1. CoNiSi4(0001) slab in R-3m, rhombohedral: DFT-r2SCAN (remark: on the first side of (0001), S next to Si, H to Co and Si) energy of dissociatively adsorbed H2S with adjacent fragments, using the r²SCAN functional -1.01 eV
2. Zr10Ir3Pt3(0001) slab in P-62m, hexagonal: DFT-r2SCAN (remark: on the ZrPt side of (0001), S next to Zr, H to Pt and Zr) energy of dissociatively adsorbed H2S with adjacent fragments, using the r²SCAN functional -2.79 eV
3. Ca3Pd4P4(112) slab in Pmmm, orthorhombic: DFT-r2SCAN (remark: on (112), S next to Ca and Pd, H to Pd) energy of dissociatively adsorbed H2S with adjacent fragments, using the r²SCAN functional -1.23 eV
4. Fe3Pt13(010) slab in Amm2, orthorhombic: DFT-r2SCAN (remark: on the Fe3Pt5 side of (010), S next to Fe and Pt, H to Pt) energy of dissociatively adsorbed H2S with adjacent fragments, using the r²SCAN functional -1.89 eV
5. Mn3Pd5 in Cmmm, (221) surface: DFT-r2SCAN (remark: on (221), next to Mn and Pd) energy of dissociatively adsorbed H2S with adjacent fragments, using the r²SCAN functional -1.40 eV
6. Pt2Al3(01-11) slab in P-3m1, trigonal: DFT-r2SCAN (remark: on (01−11), S next to Al and Pt, H to Pt) energy of dissociatively adsorbed H2S with adjacent fragments, using the r²SCAN functional -1.08 eV
7. ScPd5Ge(112) slab in P4/mmm, tetragonal: DFT-r2SCAN (remark: on (112), S next to Pd, H to Pd and Sc) energy of dissociatively adsorbed H2S with adjacent fragments, using the r²SCAN functional -1.60 eV
8. A15 V3Pd(100) slab in Pm-3n, cubic: DFT-r2SCAN (remark: on the V2Pd side of (100), S next to Pd and V, H to V) energy of dissociatively adsorbed H2S with adjacent fragments, using the r²SCAN functional -3.03 eV
9. Sc2Ni3Ru in P63/mmc, (10-10) surface: DFT-r2SCAN (remark: on (10−10), S next to Ni and Sc, H to Ni and Ru) energy of dissociatively adsorbed H2S with adjacent fragments, using the r²SCAN functional -2.53 eV